Compound	System	Method	Remark	IR intensity increase ΔI per cell, as one line of the same peak height [km/mol]
SiO₂(101) (α-cristobalite, 4.9 single silanols/nm²)	gain peak (mostly the symmetric C-H stretch of CH2 bonded to C and O) in the infrared difference spectrum (after less before, reacting groups only, field normal to the surface, 20 cm-1 line width) of the step O-HfCl3* + glycol → O-HfCl2(OCH2CH2OH)* + HCl (earlier: HfCl4 binds at O-H and loses Cl as HCl), 1.6 nm² surface cell	r2SCAN+rVV10	not checked against measurements; the product may have lower forms	9.6